Calculations on SrMg$_{2}$Si$_{2}$O$_{7}$ in Cmcm with HSE06 yield a calculated band gap of 6.01 eV.

Calculations on NaYSi$_{2}$O$_{4}$(OH)$_{4}$ in P1 with HSE06 yield a calculated band gap of 7.12 eV.

With HSE06, we obtain for CaCdSb$_{2}$ in Imm2 a calculated band gap of 0.00 eV.

With r2SCAN+rVV10, we obtain for TlBiFe$_{2}$O$_{5}$ in P4/mmm a calculated band gap of 1.29 eV.

With r2SCAN0, we obtain for NaPO$_{3}$ in P-1 a calculated band gap of 8.47 eV.

With r2SCAN0, we obtain for SiB2O5 in C2 a calculated band gap of 10.21 eV.

Calculations on YInS$_{2}$ in R-3m with HSE06 yield a calculated band gap of 1.51 eV.

Calculations on BaRhPt3Au in P-6m2 with r2SCAN yield a calculated band gap of 0.00 eV.

Calculations on Mg$_{4}$NiS$_{5}$ in R-3m with HSE06 yield a calculated band gap of 2.60 eV.

With PBE, we obtain for HfTiTa$_{2}$O$_{6}$ in P-1 a calculated band gap of 0.00 eV.

Calculations on Cr(SO$_{4}$)(OH) in C2/c with PBE yield a calculated band gap of 1.60 eV.

With HSEsol, we obtain for Li3AsSe3 in R3m a calculated band gap of 2.47 eV.